Calculated properties

formula, space group, method, remark, result
ordered CeSe0.5S0.5, P4/mmm, r²SCAN+rVV10, the magnetic order is undecided, magnetization M 0.00 μ_B/atom
O12 Te3 W1, P-1, HSE06, -, computed band gap Eg 3.51 eV
Eu2TiO4, I4/mmm, r2SCAN, -, magnetization M 1.99 μ_B/atom
Ca2 La1 O6 Ta1(10-1), Pc, r2SCAN, -, E_surf 1.22 J/m2